{"formula": "MFM capacitor at V = 0 (film: Pca21 Hf0.5Zr0.5O2 (001), both electrodes: TiN (111) with Ti termination)", "case": "8 cation planes thick, ordered alloy, rock-salt TiN strained to fit the film, abrupt single-domain model, polarization counted from cubic fluorite, with 1 O added for each outermost cation at its top interface", "xc": "PBEsol on r2SCAN+rVV10 geometries", "remark": "not checked against measurements; a band edge is near the Fermi level in r2SCAN+rVV10, so carriers may spill into the film", "ΔΦBn (mean of top and bottom interfaces, up minus down polarization) [eV]": -0.33}
{"formula": "short-circuited Mo(110)/Hf0.5Zr0.5O2(001)/Mo(110) capacitor with a polar Pca2_1 film", "case": "8 cation planes thick, ordered alloy, bcc Mo strained to fit the film, abrupt single-domain model, polarization counted from cubic fluorite, with Al in place of all the outermost cations and 1/2 O removed for each outermost cation at its top interface", "xc": "LDA on r2SCAN+rVV10 geometries", "remark": "not checked against measurements", "ΔΦBn (mean of top and bottom interfaces, up minus down polarization) [eV]": -0.76, "energy asymmetry between the polar states, E(Pup) − E(P_down) [J/m²]": -0.42}
{"formula": "a shorted capacitor of polar (Pca21) Hf0.5Zr0.5O2 (001) between W(110) electrodes", "case": "8 cation planes thick, ordered alloy, bcc W strained to fit the film, abrupt single-domain model, polarization counted from cubic fluorite, with 1/2 O added for each outermost cation at its top interface", "xc": "TASK on r2SCAN+rVV10 geometries", "remark": "not checked against measurements", "ΔΦBn (mean of top and bottom interfaces, up minus down polarization) [eV]": -0.38}